DFT results

GaHf2Sb3 [P-4m2], using the Hf2SnSb3 cell parameters by HSE06 hybrid DFT => computed band gap 0.00 eV
tetragonal germanium dioxide by GGA-PBEsol => computed band gap 1.57 eV [observed: band gap = 4.6 eV (rutile)]
W3V2 [R-3m] by HSE06 hybrid DFT => computed band gap 0.00 eV
InAuAg2 [P4/mmm], using the Pd2AuIn cell parameters by HISS => computed band gap 0.00 eV